According to phonons alone in PBEsol, at 300 K, LuIn2 (space group P6/mmm, hexagonal) has a mean free path of electrons at 300 K of 8.0 nm.
According to r2SCAN's bands with HSE06's correction to the gap (with spin-orbit coupling), BaPbSn2O6 (space group Imm2, orthorhombic) (temperature: 300, carriers: electrons, doping: 19) has a computed band gap with spin-orbit coupling of 2.55 eV.
At the DFT-r2SCAN level, Zr11TiO24 (space group P1, triclinic) shows a volume of 11.3 Å³/atom.
At the DFT-r2SCAN level, SrPtAl (space group P4/nmm) shows a formation energy of -0.95 eV/atom.